{"compound": "amorphous InGaZnO4", "system": "O atom (bonded to 3 In; 1.56 Å from the defect) at an O vacancy holding two H (charge +2; as one H on metal and a hydroxyl; the missing O was bonded to 1 In, 1 Ga and 1 Zn; nearest metals Zn at 1.9 Å, Ga at 2.0 Å, In at 2.5 Å, Ga at 2.7 Å and Ga at 3.1 Å)", "method": "DFT-r2SCAN", "remark": "not checked against measurements; a learned potential made the glass; without the cell's charged background, about 0.2 eV higher per unit of positive charge; with the core hole its sign may differ", "initial-state O 1s binding-energy shift (relative to its element's mean in the defect-free film) [eV]": -0.38, "initial-state O 1s binding-energy shift (relative to the same atom without the defect) [eV]": 0.50}